First-principles data

Formula & Space group & Case & Functional & Dilatation ΔV/V [%] \\
\hline
Zr2Ti3N5 & R-3m & at 6 GPa & PBEsol & -2.041 \\
Cs$_{2}$Pb$_{2}$Cl$_{3}$I$_{3}$ & P$\bar{4}$m2 & under 3 GPa & PBE & -12.37 \\
lanthanum yttrium gallium oxide LaYGa$_{2}$O$_{6}$ & P4/mmm & under 4 GPa & PBEsol & -1.917 \\
Pt-Al compound Pt$_{2}$Al$_{3}$ & P$\bar{3}$m1 & under 8 GPa & r²SCAN & -4.178 \\
Fe-Co compound Fe$_{4}$Co$_{3}$ & R3 & under 5 GPa & PBE & -2.528 \\
Co$_{4}$GeSi$_{3}$ & R3 & under 4 GPa & LDA & -1.590 \\
cobalt nickel silicide CoNi$_{2}$Si$_{6}$ & I4/mmm & under 4.5 GPa & PBEsol & -2.403 \\
Ruddlesden–Popper La$_{2}$Ag$_{2}$Ti$_{3}$O$_{10}$ & - & under 7.5 GPa & LDA & -4.271 \\
Mo3ReS8 & P-6m2 & at 0.5 GPa & PBE+D3(BJ) & -0.954 \\
copper indium aluminum oxide Cu$_{2}$InAlO$_{4}$ & P$\bar{6}$m2 & under 6 GPa & PBEsol & -3.889 \\
strontium titanium tin oxide Sr$_{2}$TiSnO$_{6}$ & I4/m & under 8 GPa & PBE & -4.629 \\
cadmium cobalt oxide CdCoO$_{3}$ & P4/mmm & under 4 GPa & PBEsol & -2.197 \\